Computed values

NaCl-type YbS / revTPSS / G_iso: 56.3 GPa / isotropic modulus of elasticity E: 134 GPa / isotropic Poisson ratio ν: 0.193 / C11: 198 GPa / C12: 10.6 GPa / C13: 10.6 GPa
spinel CdCr₂Se₄ (Fd3̄m) / revTPSS / G_iso: 24.4 GPa / isotropic modulus of elasticity E: 65.6 GPa / isotropic Poisson ratio ν: 0.346 / C11: 91.8 GPa / C12: 60.9 GPa / C13: 60.9 GPa